Within ωB97M-V//r²SCAN+rVV10, the reaction [C6H6N]* + Hf(OiPr)4 → OiPr* + [C6H6N]Hf(OiPr)3 (Hf(OiPr)4 = tetraisopropoxohafnium) at a full inhibitor layer of aniline (bound by aniline + OH* → C6H6N* + H2O; 4.2 per nm²) on amorphous HfO₂ surface bearing 6.7 OH groups per nm² (1.19 nm² supercell) (remark: not checked against measurements; from a constrained structure, not a true saddle; one patch of a glass that a learned potential made) is found to have a saddle-point energy relative to the isolated reactants of 0.11 eV.
The reaction Ru(EtCp)* + H2 → RuH* + EtCpH on amorphous Al2O3 with 7.2 OH per nm², carrying the product of O-H* + Ru(EtCp)(dmpd) → O-Ru(EtCp)* + Hdmpd (1.11 nm² cell) was studied in ωB97M-V//r²SCAN+rVV10 (remark: not checked against measurements; from a constrained structure, not a true saddle; one patch of a glass that a learned potential made; the reference surface relaxed to a lower form; the slab has a lower form), where its saddle-point energy relative to the isolated reactants equals 0.70 eV.
The reaction Hf(OiPr)4 → Hf(OiPr)3* + OiPr* (Hf(OiPr)4 = tetraisopropoxohafnium) at a full inhibitor layer of butanethiol (bound by BuSH → C4H9S* + ½ H2; 6.1 per nm²), less one molecule per cell, on bare W(110) (1.48 nm² cell) was studied in optB88-vdW//r²SCAN+rVV10 (remark: not checked against measurements; from a constrained structure, not a true saddle; the reference layer relaxed to a lower form), where its saddle-point energy relative to the isolated reactants equals 4.62 eV, its surface reaction barrier starting from the adsorbed state equals 5.67 eV and its ΔETS = ETS(with inhibitor) − ETS(without inhibitor), best site on each surface equals 7.67 eV.
Within rev-vdW-DF2//r²SCAN+rVV10, the reaction [C3H4F3S]* + Ru(tmm)(CO)3 → [C3H4F3S]Ru(tmm)(CO)2* + CO (Ru(tmm)(CO)3 = tricarbonyl(trimethylenemethane)ruthenium) at a full inhibitor layer of CF3C2H4SH (bound by CF3C2H4SH → C3H4SF3* + ½ H2; 5.7 per nm²) on clean (0001) facet of Ru (1.57 nm² supercell) (remark: not checked against measurements; from a constrained structure, not a true saddle; its electronic state is in doubt) is found to have a saddle-point energy relative to the isolated reactants of 9.85 eV and a surface reaction barrier starting from the adsorbed state of 10.09 eV.